{"formula": "elpasolite YNaRb2F6", "case": "conduction-band electrons", "xc": "HSE06 + spin-orbit coupling", "Seebeck coefficient (1e+18 cm⁻³ doping, 900 K) [μV/K]": -549, "Seebeck coefficient (1e+19 cm⁻³ doping, 900 K) [μV/K]": -352, "Seebeck coefficient (1e+20 cm⁻³ doping, 900 K) [μV/K]": -167}
{"formula": "MgBa2P2", "sg": "Cmc2_1, #36", "case": "conduction-band electrons", "xc": "r2SCAN + spin-orbit coupling", "Seebeck coefficient (1e+18 cm⁻³ doping, 900 K) [μV/K]": -583, "Seebeck coefficient (1e+19 cm⁻³ doping, 900 K) [μV/K]": -388, "Seebeck coefficient (1e+20 cm⁻³ doping, 900 K) [μV/K]": -209, "Seebeck coefficient (1e+21 cm⁻³ doping, 900 K) [μV/K]": -100}
{"formula": "TlSbF6", "sg": "R-3m", "case": "holes", "xc": "r2SCAN + spin-orbit coupling", "Seebeck coefficient (1e+18 cm⁻³ doping, 900 K) [μV/K]": 829, "Seebeck coefficient (1e+19 cm⁻³ doping, 900 K) [μV/K]": 631, "Seebeck coefficient (1e+20 cm⁻³ doping, 900 K) [μV/K]": 432, "Seebeck coefficient (1e+21 cm⁻³ doping, 900 K) [μV/K]": 232}
{"formula": "VAg5O4F2", "sg": "Amm2, #38", "case": "conduction-band electrons", "xc": "r2SCAN + spin-orbit coupling", "remark": "The undoped crystal's own electrons and holes change the coefficient by 10 μV/K or more up to 10¹⁸ per cm³ at 900 K, and the second set's often at heavier doping and lower temperature too. Those values hang on the gap, and on giving electrons and holes the same relaxation time. r2SCAN usually makes a gap too narrow. HSE06 gives these bands a gap of 1.97 eV", "Seebeck coefficient (1e+18 cm⁻³ doping, 900 K) [μV/K]": -443, "Seebeck coefficient (1e+19 cm⁻³ doping, 900 K) [μV/K]": -479, "Seebeck coefficient (1e+20 cm⁻³ doping, 900 K) [μV/K]": -288, "Seebeck coefficient (1e+21 cm⁻³ doping, 900 K) [μV/K]": -105}
{"formula": "CoTaSi", "sg": "Pnma, #62", "case": "conduction-band electrons", "xc": "HSE06 + spin-orbit coupling", "Seebeck coefficient (1e+18 cm⁻³ doping, 900 K) [μV/K]": -1, "Seebeck coefficient (1e+19 cm⁻³ doping, 900 K) [μV/K]": -1, "Seebeck coefficient (1e+20 cm⁻³ doping, 900 K) [μV/K]": -3, "Seebeck coefficient (1e+21 cm⁻³ doping, 900 K) [μV/K]": -21}
{"formula": "CuAu-ordered InCuS2", "sg": "P-4m2, #115", "case": "conduction-band electrons", "xc": "HSE06 + spin-orbit coupling", "Seebeck coefficient (1e+18 cm⁻³ doping, 900 K) [μV/K]": -402, "Seebeck coefficient (1e+19 cm⁻³ doping, 900 K) [μV/K]": -215, "Seebeck coefficient (1e+20 cm⁻³ doping, 900 K) [μV/K]": -80}
{"formula": "Hg4MgTe5", "sg": "I-4m2, #119", "case": "hole transport", "xc": "r2SCAN + spin-orbit coupling", "remark": "The undoped crystal's own electrons and holes change the coefficient by 10 μV/K or more up to 10¹⁹ per cm³ at 300 K, up to 10¹⁹ at 600 K and up to 10²⁰ at 900 K, and the second set's often at heavier doping and lower temperature too. Those values, of which some even have their sign reversed, hang on the gap, and on giving electrons and holes the same relaxation time. r2SCAN usually makes a gap too narrow. HSE06 gives these bands a gap of 0.22 eV", "Seebeck coefficient (1e+18 cm⁻³ doping, 900 K) [μV/K]": -65, "Seebeck coefficient (1e+19 cm⁻³ doping, 900 K) [μV/K]": -8, "Seebeck coefficient (1e+20 cm⁻³ doping, 900 K) [μV/K]": 181, "Seebeck coefficient (1e+21 cm⁻³ doping, 900 K) [μV/K]": 82}
{"formula": "K3ReO2(CN)4", "sg": "P-1", "case": "electrons", "xc": "HSE06 + spin-orbit coupling", "remark": "The electrons are so heavy that they may hop rather than move in bands, which the calculation assumes", "Seebeck coefficient (1e+18 cm⁻³ doping, 900 K) [μV/K]": -778, "Seebeck coefficient (1e+19 cm⁻³ doping, 900 K) [μV/K]": -580, "Seebeck coefficient (1e+20 cm⁻³ doping, 900 K) [μV/K]": -380, "Seebeck coefficient (1e+21 cm⁻³ doping, 900 K) [μV/K]": -175}
{"formula": "Mg3HgSe4", "sg": "P-43m", "case": "holes", "xc": "r2SCAN + spin-orbit coupling", "Seebeck coefficient (1e+18 cm⁻³ doping, 900 K) [μV/K]": 757, "Seebeck coefficient (1e+19 cm⁻³ doping, 900 K) [μV/K]": 559, "Seebeck coefficient (1e+20 cm⁻³ doping, 900 K) [μV/K]": 363, "Seebeck coefficient (1e+21 cm⁻³ doping, 900 K) [μV/K]": 182}
{"formula": "TiZnBi2O6", "sg": "Cm, #8", "case": "hole transport", "xc": "HSE06 + spin-orbit coupling", "Seebeck coefficient (1e+18 cm⁻³ doping, 900 K) [μV/K]": 651, "Seebeck coefficient (1e+19 cm⁻³ doping, 900 K) [μV/K]": 453, "Seebeck coefficient (1e+20 cm⁻³ doping, 900 K) [μV/K]": 255, "Seebeck coefficient (1e+21 cm⁻³ doping, 900 K) [μV/K]": 80}
{"formula": "Zn3YN3", "sg": "P6_3/mmc, #194", "case": "conduction-band electrons", "xc": "HSE06 + spin-orbit coupling", "Seebeck coefficient (1e+18 cm⁻³ doping, 900 K) [μV/K]": -433, "Seebeck coefficient (1e+19 cm⁻³ doping, 900 K) [μV/K]": -242, "Seebeck coefficient (1e+20 cm⁻³ doping, 900 K) [μV/K]": -89}
{"formula": "KRbS", "sg": "Pnma, #62", "case": "hole transport", "xc": "r2SCAN + spin-orbit coupling", "Seebeck coefficient (1e+18 cm⁻³ doping, 900 K) [μV/K]": 867, "Seebeck coefficient (1e+19 cm⁻³ doping, 900 K) [μV/K]": 669, "Seebeck coefficient (1e+20 cm⁻³ doping, 900 K) [μV/K]": 471, "Seebeck coefficient (1e+21 cm⁻³ doping, 900 K) [μV/K]": 278}